Simulation summary

compound  space group  system  theory  result
RbKZn<sub>2</sub>P<sub>2</sub>  P-3m1  -  GGA-PBEsol  lowest optical phonon at the zone centre (negative if imaginary) 58.12 cm⁻¹; mean lattice thermal conductivity at 300 K 3.835 W/(m K); lattice thermal conductivity across the c axis at 300 K 5.101 W/(m K); lattice thermal conductivity along the c axis at 300 K 1.303 W/(m K); mean lattice thermal conductivity at 300 K with a single isotope of each element 3.994 W/(m K)
Rb<sub>2</sub>TaNbO<sub>6</sub>  Imm2  using the K<sub>2</sub>TaNbO<sub>6</sub> cell parameters  HISS  calculated smallest direct gap 4.123 eV
LuC<sub>8</sub>  P6/mmm  -  optB86b-vdW  volume 10.0 Å³/atom
Sn6S3TeSe2  Cm  -  GGA-PBEsol  highest zone-centre vibration of the computed cell 174.6 cm⁻¹; energy of mixing from Sn2STe and Sn2SSe in the Cm structure 6.450 meV/atom